Calculated properties

| formula | space group | functional | mixing energy relative to CsLaS$_{2}$ and CsLaTe$_{2}$ in the R-3m structure [meV per atom] |
|---|---|---|---|
| Cs3La3TeS5 | Cm | HSE06 | 16.29 |